r²SCAN+rVV10 gives Cu2ZnSnTe3Se (Cm) an average C_abs/V of a small sphere in water (λ = 400–700 nm) of 7.5 μm² per μm³.